compound; space group; method; DOS within ~0.2 eV of EF [states/eV per atom]
IrCoZn6; No. 25; HISS; 0.319